DFT results

aqueous oxidation of the Si-H bond of Si(CH3)3-H (a cluster model of hydrogen-rich SiC or SiCO) by peracetic acid, 3 additional explicit water molecules, 1 M etchant, single-step oxidation; PBE0-D3(BJ)/SMD//B3LYP-D4 (remark: this method missed its lab check); Gibbs free energy of association of the separated reactants into the reactant complex at 25 °C 20.9 kJ mol⁻¹; free energy barrier from the separated reactants at 25 °C for forming Si–O and H–O bonds and breaking Si–H and O–O bonds with transfer of 2 H 99.9 kJ mol⁻¹; Gibbs free energy of the product complex relative to the separated reactants at 25 °C -421.0 kJ mol⁻¹
Ni2Si [Pnma], Os on Ni's site, the lowest of the inequivalent sites, rich limits set by the pure elements or spontaneous vacancies, ignoring other compounds; r²SCAN (remark: not checked against measurements); Os impurity formation energy in the Ni-rich limit, referenced to bulk Os 0.70 eV; Os impurity formation energy in the Si-rich limit, referenced to bulk Os -0.09 eV